When Ru (space group #225) (under a constant hydrostatic pressure of 4 GPa, in tension along [111], other stresses relaxed, stress and strain counted from the hydrostatic state) is calculated with r2SCAN meta-GGA (remark: past the first instability in r2SCAN), the dilatation at 20% applied strain in tension is 13.5 %, the dilatation at 22.5% applied strain in tension is 15.2 % and the dilatation at 25% applied strain in tension is 16.7 %.

When the aqueous equilibrium [Ta(C2O4)2(OH)2(H2O)]⁻ + C2H2O4 ⇌ [Ta(C2O4)3(H2O)2]⁻ + H2O (ligand, in any protonation state: oxalate) is calculated with PBE0-D3(BJ)/SMD//B3LYP-D4 with 12 explicit outer waters (remark: not checked against measurements, and ωB97M-V/SMD's mean absolute error on binding constants is 2.5 log units; a species may have a lower form), the base-10 logarithm of the equilibrium constant at 25 °C is 1.9.

When the removal of one surface atom as NF3(g) on ZrN(100) + 9.5 F/nm² (adsorbed on the bare surface) (0.84 nm² cell) is calculated with r²SCAN+rVV10 (remark: not checked against measurements; a rebuilt layer, which a real surface needn't reach; an upper bound; its electronic state is in doubt), the removal energy of the most easily removed site found, with surface species providing any ligands is 16.54 eV.

When the metal atom (of those within 4 Å) whose 1s level changes most at interstitial H (charge +1) in InGaZnO₄ (amorphous, quench rate = 270 K/ps) is calculated with LAK ΔSCF on r²SCAN geometries (remark: not checked against measurements; a learned potential made the glass; most sites include a lasting rearrangement of the glass), the dispersion (1 s.d.) of indium 3d core-level shifts among the 9 such sites occupied by indium is 0.23 eV.

When the reaction O-Ni(acac)* + H2 → O-NiH* + Hacac (co-reactant's ligand exchange; following O-H* + Ni(acac)2 → O-Ni(acac)* + Hacac; the grafted Ni is bonded to one O and one OH of the surface) on hydroxylated α-cristobalite SiO₂(101) with 4.9 single silanols per nm² (1.63 nm² cell) is calculated with rev-vdW-DF2//r²SCAN+rVV10 (remark: not checked against measurements), the ΔE_ads before reaction (negative if bound) is -0.04 eV, the reaction energy ΔE, separated reactants → separated products is 1.87 eV, the E_rxn at the most stable site found (separated products vs. separated reactants) is 1.65 eV, the E(adsorbed products) − E(separated reactants), before desorption is 1.05 eV and the E_des of the gaseous product is 0.82 eV.

When a substitutional Sr impurity at the Hf site paired with a substitutional Ti impurity at the Hf site in HfZrO₄ (hafnium zirconium oxide) (space group #7) (polar orthorhombic phase, Hf and Zr in alternate (001) planes, charge -1, spin 1/2, about C1 symmetry, nucleus: Zr with 7 O at 2.02 to 2.40 Å, 2.1 Å from the atom with the most spin) is calculated with HSE06 hybrid DFT (remark: this charge is never the stable one; the isotropic part is numerically unsure by about 3 MHz; the isotropic part lacks core polarization), the ⁹¹Zr hyperfine interaction tensor eigenvalue closest to zero is 13.7 MHz, the zirconium-91 principal hyperfine coupling (intermediate in magnitude) is 14.6 MHz and the zirconium-91 principal hyperfine coupling (largest in magnitude) is 16.7 MHz.

When fluorine in-diffusion at W(100) (1.2 F atoms/nm², from its most stable site on the surface to that up to 2.15 Å deep) is calculated with RPBE on rescaled rev-vdW-DF2 geometries (remark: not checked against measurements), the zero-point-exclusive overall barrier height is 7.14 eV.

When Ga replacing Si near the interface of SiO₂ on the polar GaN surfaces (2.0 Å into the amorphous SiO2 from interface 2, the N face, (000-1), of GaN against SiO2, at a site bonded to 1 N + 3 O) is calculated with TASK (remark: one site in one model; the same calculation in HSE06 missed its lab check), the (0/-1) charge transition level above the VBM of GaN is 0.77 eV.